isolated slab with 2 metal-atom layers built from bulk ferroelectric Pca21 ZrO2 in the (111) orientation, [001] polar axis, 1×2 in-plane cell, O²⁻ excess on the positive side and deficit on the negative side of 1 each per 92 Å² cell, sides defined by the as-cut polarization by r²SCAN+rVV10 (remark: not checked against measurements; the film left that phase as it relaxed, and what it became depends on the search) -> surface excess stress per side of the slab, parallel to the 7.17 Å cell axis (negative if compressive) 2.92 N/m, half the slab's total excess 2D stress perpendicular to the 7.17 Å lattice vector (tensile positive) 2.01 N/m, excess shear stress abs(σ12) per slab surface (axis 1 along the 7.17 Å lattice vector) 0.79 N/m